DFT results

rock-salt-structured SrO with Sr-site Mg substitution (2 in 16 f.u.), single SQS, zero stress, Cm, pseudocubic a ≤ b ≤ c, monodomain, 0 K, clamped by DFT-PBEsol (remark: not checked against measurements; the cell is polar, so this may be a frozen ferroelectric's response) → permittivity between fields of ±1 MV/cm (along a) 50.0, polarization induced by 1 MV/cm (along a, in the stiffer sense) 4.02 μC/cm², energy density stored at 1 MV/cm (along a, in the stiffer sense) 1.70 J/cm³, polarization induced by 1 MV/cm (along a, in the softer sense) 4.65 μC/cm², energy density stored at 1 MV/cm (along a, in the softer sense) 2.02 J/cm³
anatase TiO2 with 1 Er for Ti and 1 F for O in 16 formula units, lowest arrangement found, stress-free, space group Pm, the ideal anatase cell's axes a ≤ b, single domain at 0 K and fixed strain by r2SCAN+rVV10 with PBEsol's Born charges and ε∞ (remark: this method missed its lab check; functionals disagree on whether it's polar; seems to include a switch that may be irreversible; the cell is polar, so this may be a frozen ferroelectric's response) → permittivity between fields of ±1 MV/cm (along b) 85.6, polarization induced by 1 MV/cm (along b, in the stiffer sense) 5.51 μC/cm², energy density stored at 1 MV/cm (along b, in the stiffer sense) 2.68 J/cm³, polarization induced by 1 MV/cm (along b, in the softer sense) 9.48 μC/cm², energy density stored at 1 MV/cm (along b, in the softer sense) 2.94 J/cm³
perovskite modification of NaTaO<sub>3</sub>, (001) film at +2% biaxial strain, monoclinic Cm, pseudocubic axes named so that a ≤ b, single-domain state at 0 K with strain fixed by DFT-PBEsol (remark: the same calculation in r2SCAN+rVV10 missed its lab check; the cell is polar, so this may be a frozen ferroelectric's response; the soft mode is very sensitive to the pseudopotentials) → permittivity between fields of ±1 MV/cm (normal to the film) 80.4, polarization induced by 1 MV/cm (normal to the film) 7.03 μC/cm², energy density stored at 1 MV/cm (normal to the film) 3.44 J/cm³
rock-salt-structured MgO with Mg-site Be substitution (6 in 16 f.u.), stress-free P1 cell, most stable ordering found, pseudocubic frame with a ≤ b ≤ c, single-domain state at 0 K, strain held fixed by r2SCAN+rVV10 with PBEsol's Born charges and ε∞ (remark: not checked against measurements; the rock-salt cell is probably only metastable; the rock-salt cell is far from its ideal form; r2SCAN+rVV10 misses the rise in permittivity seen in real (Be,Mg)O films) → permittivity between fields of ±1 MV/cm (along c) 22.2, polarization induced by 1 MV/cm (along c, in the stiffer sense) 1.76 μC/cm², energy density stored at 1 MV/cm (along c, in the stiffer sense) 0.85 J/cm³, polarization induced by 1 MV/cm (along c, in the softer sense) 1.99 μC/cm², energy density stored at 1 MV/cm (along c, in the softer sense) 1.04 J/cm³
rock-salt BaO with 1 Mg for Ba in 16 formula units, stress-free, space group R3m, pseudocubic axes a ≤ b ≤ c, single domain at 0 K and fixed strain by r2SCAN+rVV10 with PBEsol's Born charges and ε∞ (remark: not checked against measurements; the cell is polar, so this may be a frozen ferroelectric's response) → permittivity between fields of ±1 MV/cm (along c) 34.8, polarization induced by 1 MV/cm (along c, in the stiffer sense) 2.94 μC/cm², energy density stored at 1 MV/cm (along c, in the stiffer sense) 1.46 J/cm³, polarization induced by 1 MV/cm (along c, in the softer sense) 3.04 μC/cm², energy density stored at 1 MV/cm (along c, in the softer sense) 1.52 J/cm³
BaTiO<sub>3</sub> perovskite (1 Zn_Ti + 1 O vacancy per 8 f.u.), lowest-energy ordering found, stress-free Cm structure, pseudocubic setting with a ≤ b ≤ c, clamped single-domain response at 0 K by DFT (LDA) (remark: the same calculation in r2SCAN+rVV10 missed its lab check; seems to include a switch that may be irreversible; the cell is polar, so this may be a frozen ferroelectric's response) → permittivity between fields of ±1 MV/cm (along b) 159, polarization induced by 1 MV/cm (along b, in the stiffer sense) 8.00 μC/cm², energy density stored at 1 MV/cm (along b, in the stiffer sense) 3.30 J/cm³, polarization induced by 1 MV/cm (along b, in the softer sense) 20.00 μC/cm², energy density stored at 1 MV/cm (along b, in the softer sense) 3.08 J/cm³
perovskite-phase SrZrO<sub>3</sub> with Ga occupying 1 of the Zr sites and F occupying 1 of the O sites in 8 formula units, stress-free P1 cell, most stable ordering found, pseudocubic frame with a ≤ b ≤ c, single-domain state at 0 K, strain held fixed by r2SCAN+rVV10 with PBEsol's Born charges and ε∞ (remark: not checked against measurements; the cell is polar, so this may be a frozen ferroelectric's response) → permittivity between fields of ±1 MV/cm (along c) 34.3, polarization induced by 1 MV/cm (along c, in the stiffer sense) 2.94 μC/cm², energy density stored at 1 MV/cm (along c, in the stiffer sense) 1.46 J/cm³, polarization induced by 1 MV/cm (along c, in the softer sense) 2.95 μC/cm², energy density stored at 1 MV/cm (along c, in the softer sense) 1.48 J/cm³
rutile TiO<sub>2</sub> with 3 Ti replaced by Sb and 1 by Li in a supercell of 16 formula units, lowest-energy configuration found, relaxed to zero stress, space group C2, ideal rutile axes with a ≤ b, single domain at 0 K and constant strain by DFT (LDA) (remark: the same calculation in r2SCAN+rVV10 missed its lab check; the rutile cell can't hold a distortion that may lower it; undoped rutile TiO2 comes out much too soft) → permittivity between fields of ±1 MV/cm (along b) 82.6, polarization induced by 1 MV/cm (along b) 7.23 μC/cm², energy density stored at 1 MV/cm (along b) 3.32 J/cm³
rock-salt-structured ZnO with Zn-site Be substitution (1 in 16 f.u.), R3m symmetry, cell clamped at its zero-stress size and shape, pseudocubic a ≤ b ≤ c, single domain, T = 0 K by DFT (LDA) (remark: not checked against measurements) → permittivity between fields of ±1 MV/cm (along c) 23.7, polarization induced by 1 MV/cm (along c, in the stiffer sense) 2.00 μC/cm², energy density stored at 1 MV/cm (along c, in the stiffer sense) 1.00 J/cm³, polarization induced by 1 MV/cm (along c, in the softer sense) 2.02 μC/cm², energy density stored at 1 MV/cm (along c, in the softer sense) 1.02 J/cm³
perovskite-phase BaTiO<sub>3</sub> with La occupying 1 of the Ba sites and Ga occupying 1 of the Ti sites in 8 formula units, single-domain crystal at 0 K modeled by one zero-stress SQS, strain held fixed, space group R3m, pseudocubic lattice constants a ≤ b ≤ c by r2SCAN+rVV10 with PBEsol's Born charges and ε∞ (remark: this method missed its lab check; seems to include a switch that may be irreversible; the cell is polar, so this may be a frozen ferroelectric's response) → permittivity between fields of ±1 MV/cm (along c) 226, polarization induced by 1 MV/cm (along c, in the stiffer sense) 5.18 μC/cm², energy density stored at 1 MV/cm (along c, in the stiffer sense) 2.43 J/cm³, polarization induced by 1 MV/cm (along c, in the softer sense) 34.68 μC/cm², energy density stored at 1 MV/cm (along c, in the softer sense) 6.38 J/cm³
anatase TiO<sub>2</sub> with 1 Ti replaced by C in a supercell of 16 formula units, stress-free, space group P1, the ideal anatase cell's axes a ≤ b, single domain at 0 K and fixed strain by DFT-PBEsol (remark: the same calculation in r2SCAN+rVV10 missed its lab check; the cell is polar, so this may be a frozen ferroelectric's response) → permittivity between fields of ±1 MV/cm (along b) 55.7, polarization induced by 1 MV/cm (along b, in the stiffer sense) 4.68 μC/cm², energy density stored at 1 MV/cm (along b, in the stiffer sense) 2.30 J/cm³, polarization induced by 1 MV/cm (along b, in the softer sense) 5.01 μC/cm², energy density stored at 1 MV/cm (along b, in the softer sense) 2.50 J/cm³
rutile TiO2 with 1 Lu for Ti and 1 interstitial H in 16 formula units, lowest arrangement found, stress-free, space group P1, the ideal rutile cell's axes a ≤ b, single domain at 0 K and fixed strain by r2SCAN+rVV10 with PBEsol's Born charges and ε∞ (remark: this method missed its lab check; the rutile cell can't hold a distortion that may lower it; the cell is polar, so this may be a frozen ferroelectric's response; undoped rutile TiO2 comes out much too soft) → permittivity between fields of ±1 MV/cm (along c) 256, polarization induced by 1 MV/cm (along c, in the stiffer sense) 17.45 μC/cm², energy density stored at 1 MV/cm (along c, in the stiffer sense) 7.75 J/cm³, polarization induced by 1 MV/cm (along c, in the softer sense) 27.74 μC/cm², energy density stored at 1 MV/cm (along c, in the softer sense) 10.93 J/cm³
perovskite BaTiO3 with 2 Y for Ba and 2 Al for Ti in 8 formula units, one quasi-random cell, stress-free, space group Cm, pseudocubic axes a ≤ b ≤ c, single domain at 0 K and fixed strain by DFT-PBEsol (remark: the same calculation in r2SCAN+rVV10 missed its lab check; the cell is polar, so this may be a frozen ferroelectric's response; its symmetry isn't settled) → permittivity between fields of ±1 MV/cm (along b) 80.4, polarization induced by 1 MV/cm (along b, in the stiffer sense) 6.67 μC/cm², energy density stored at 1 MV/cm (along b, in the stiffer sense) 3.19 J/cm³, polarization induced by 1 MV/cm (along b, in the softer sense) 7.39 μC/cm², energy density stored at 1 MV/cm (along b, in the softer sense) 3.61 J/cm³
perovskite SrTiO3 with 1 Bi for Sr and 1 Sc for Ti in 8 formula units, one quasi-random cell, stress-free, space group R3, pseudocubic axes a ≤ b ≤ c, single domain at 0 K and fixed strain by r2SCAN+rVV10 with PBEsol's Born charges and ε∞ (remark: this method missed its lab check; the cell is polar, so this may be a frozen ferroelectric's response; omits the quantum motion that keeps real SrTiO3 non-polar) → permittivity between fields of ±1 MV/cm (along c) 79.7, polarization induced by 1 MV/cm (along c, in the stiffer sense) 5.31 μC/cm², energy density stored at 1 MV/cm (along c, in the stiffer sense) 2.54 J/cm³, polarization induced by 1 MV/cm (along c, in the softer sense) 8.63 μC/cm², energy density stored at 1 MV/cm (along c, in the softer sense) 4.89 J/cm³
(100)-oriented TiO<sub>2</sub>/HfO<sub>2</sub> superlattice in the rutile structure, 7 cation layers alternating with 1, unstressed P2/m phase, parent rutile axes, single-domain state at 0 K, strain held fixed by DFT (LDA) (remark: the same calculation in r2SCAN+rVV10 missed its lab check; the rutile cell can't hold a distortion that may lower it; functionals disagree on whether it's polar; undoped rutile TiO2 comes out much too soft) → permittivity between fields of ±1 MV/cm (normal to the layers) 119, polarization induced by 1 MV/cm (normal to the layers) 10.44 μC/cm², energy density stored at 1 MV/cm (normal to the layers) 5.13 J/cm³
rutile TiO<sub>2</sub> with 1 Ti replaced by Ga and 1 by Sb in a supercell of 16 formula units, lowest-energy arrangement found, fully relaxed cell, space group Fmm2, ideal rutile cell axes a ≤ b, monodomain at 0 K, strain held fixed by DFT (LDA) (remark: the same calculation in r2SCAN+rVV10 missed its lab check; the cell is polar, so this may be a frozen ferroelectric's response; undoped rutile TiO2 comes out much too soft) → permittivity between fields of ±1 MV/cm (along b) 143, polarization induced by 1 MV/cm (along b) 12.56 μC/cm², energy density stored at 1 MV/cm (along b) 5.70 J/cm³